1. (001)-oriented polar orthorhombic Hf0.5Zr0.5O2 (space group Pca2_1) between short-circuited titanium-terminated TiN(111) electrodes, 8 cation planes thick, ordered alloy, at -2% biaxial strain, rock-salt TiN strained to fit the film, abrupt single-domain model, polarization counted from cubic fluorite, at the interface that the polarization points away from: r2SCAN+rVV10 (remark: not checked against measurements) Zr(film)–Ti(electrode) contacts per unit interface area 13.1 per nm², shortest distance from a film zirconium atom to an electrode titanium atom 2.99 Å, mean interfacial bond length between film Zr and electrode Ti 3.40 Å